Simulation summary

r²SCAN+rVV10 run on clean GaN(11-20), reaction C3H8(g) → CH(CH3)2* + H* (dissociative adsorption; CH(CH3)2 goes to the Ga atom and H to the N atom) at two bonded surface atoms (bare Ga and bare N), 1.14 nm² cell (remark: its k-points omit Γ, so the gap may be too wide) finished: energy of the slab's highest occupied state with respect to vacuum prior to reaction = -6.20 eV, slab LUMO energy relative to vacuum before the reaction step = -3.12 eV
r²SCAN+rVV10 run on a-Si3N4 surface at coverages of 4.3 nm⁻² for NH2 and 4.3 nm⁻² for NH, etch step (*N)2(*NH)SiF + HF(g) + NH3(g) → (*N)2SiF2 + *NH2 + NH3(g) (HF breaking the Si-N back bond (to *NH), with NH3 as the proton's relay), Si site with initial bond lengths Si-F 1.61 Å and Si-N 1.70, 1.78, 1.82 Å, breaking the 1.70 Å bond, 1.16 nm² cell (remark: one patch of a glass that a learned potential made; one site of one small amorphous model; the surface is metastable, as it has a lower form) finished: energy of the highest occupied state of the initial slab, referenced to vacuum = -4.74 eV, lowest unoccupied level of the slab relative to the vacuum level before reaction = -0.89 eV
r²SCAN+rVV10 run on Ge(111), with one H on each top Ge atom, etch step (*Ge)Ge(OH)3 + H2O(g) → *GeH + Ge(OH)4(g) (H2O breaking the last Ge-Ge back bond; once the site has reacted with 2 H2O), 1.25 nm² cell (remark: its k-points omit Γ, so the gap may be too wide) finished: energy of the highest occupied state of the initial slab, referenced to vacuum = -4.72 eV, lowest unoccupied level of the slab relative to the vacuum level before reaction = -3.22 eV
r²SCAN+rVV10 run on OH-functionalized amorphous SiO2 (4.1 groups/nm²), reaction O-H* + O-B(NMe2)2* → (O)2B(NMe2)* + HNMe2 (later ligand exchange; following O-H* + B(NMe2)3 → O-B(NMe2)2* + HNMe2; the grafted B is bonded to one O of the surface), in-plane supercell area of 1.45 nm² (remark: one patch of a glass that a learned potential made) finished: energy of the slab's highest occupied state with respect to vacuum prior to reaction = -5.26 eV, slab LUMO energy relative to vacuum before the reaction step = -1.63 eV, surface-normal dipole of the simulation cell at the TS minus that of the surface before reaction (positive outwards) = 0.71 e Å
r²SCAN+rVV10 run on 4H-polytype SiC(0001) carrying one OH on every surface Si atom, reaction O-H* + InMe3 → O-InMe2* + CH4 (first ligand exchange), in-plane supercell area of 0.98 nm² (remark: on the hexagonally stacked one of this polytype's two terraces) finished: highest occupied level of the slab relative to the vacuum level after the reaction and removal of any gaseous product = -5.82 eV, E_LUMO of the reacted slab vs. vacuum (any gas-phase product removed) = -3.05 eV, change in slab dipole per cell along the outward normal from before to after the step, once any volatile product has left = -0.02 e Å
r²SCAN+rVV10 run on m-HfO2(-111) surface, adsorbate-free, reaction Si2H6 → SiH3* + SiH3* (dissociative adsorption), in-plane supercell area of 1.31 nm² finished: energy of the slab's highest occupied state with respect to vacuum prior to reaction = -6.86 eV, slab LUMO energy relative to vacuum before the reaction step = -2.34 eV, Δμ_z (outward), adsorbed-product state minus pre-step surface = -0.11 e Å
r²SCAN+rVV10 run on clean rutile GeO2(110) surface, etch step CF3I(g) → CF3 (on 1 O) + I (on 1 Ge) (CF3I breaking its C-I bond), simulation cell of 1.07 nm² (remark: sensitive to the slab's thickness) finished: energy of the highest occupied state of the initial slab, referenced to vacuum = -8.29 eV, lowest unoccupied level of the slab relative to the vacuum level before reaction = -6.03 eV, out-of-plane dipole change per cell at the transition state (relative to the surface before reaction, positive outwards) = 0.66 e Å
r²SCAN+rVV10 run on hydroxylated wurtzite ZnO(10-10), with 3.0 terminal OH, 3.0 bridging OH and 3.0 H2O per nm², reaction O-H* + MoO2Cl2 → O-MoO2Cl* + HCl (first ligand exchange), in-plane supercell area of 1.34 nm² finished: energy of the slab's highest occupied state with respect to vacuum prior to reaction = -5.85 eV, slab LUMO energy relative to vacuum before the reaction step = -4.08 eV